Computed values

[RPBE] cubic Si [#227], fully relaxed (111)[11-2] shear deformation: τ_true(γ = 1.4%) = 0.75 GPa, τ_true(γ = 3.5%) = 1.84 GPa, τ_true(γ = 7%) = 3.50 GPa, τ_true(γ = 10.5%) = 4.89 GPa, τ_true(γ = 14%) = 5.96 GPa, τ_true(γ = 17.5%) = 6.70 GPa